DFT results

Q: What does DFT-HSE06 give for Sr on Hf's site next to Ta on Hf's site in monoclinic HfO2 (P21/c) (in its lowest form at each charge) (remark: the supercell may bias an open shell's anisotropy; not checked against measurements)?
A: The lowest principal value of the elastic dipole (positive if it expands the crystal) (charge 0) is 8.7 eV, the middle principal value of the elastic dipole (positive if it expands the crystal) (charge 0) is 13.0 eV and the highest principal value of the elastic dipole (positive if it expands the crystal) (charge 0) is 20.5 eV.

Task: estimate the DFT-HSE06 result for a complex of a fluorine interstitial defect and a vanadium dopant on a silicon site in 4H-SiC (in its lowest form at each charge) (remark: not checked against measurements).
Answer: lowest principal value of the elastic dipole (positive if it expands the crystal) (charge -2, Fermi level at the valence band top) 17.3 eV, middle principal value of the elastic dipole (positive if it expands the crystal) (charge -2, Fermi level at the valence band top) 19.1 eV and highest principal value of the elastic dipole (positive if it expands the crystal) (charge -2, Fermi level at the valence band top) 27.0 eV

Task: estimate the DFT-HSE06 result for the Fe_i-Ga_Si associate in diamond cubic Si (Fd-3m) (in its lowest form at each charge).
Answer: lowest principal value of the elastic dipole (positive if it expands the crystal) (charge 0) 4.2 eV, middle principal value of the elastic dipole (positive if it expands the crystal) (charge 0) 4.2 eV and highest principal value of the elastic dipole (positive if it expands the crystal) (charge 0) 6.0 eV